DFT results

a Ga vacancy near the HfO2/GaN(0001) interface (3.5 Å into GaN from interface 1, Ga-polarity (0001) face of GaN touching HfO2, 4 bonds to N) was studied in HSE06 (remark: one site in one model; the defect moves or rebonds away from this site; includes a wider rearrangement of the stack; not converged with the cell's size; an unsure charge correction; this method missed its lab check), where its vertical level above valence band of GaN (charge +4 to +3) equals 1.51 eV, its relaxation energy after the vertical transition (charge +4 to +3) equals 1.27 eV and its mass-weighted displacement ΔQ between the charge states (+4/+3) equals 3.2 amu^½ Å.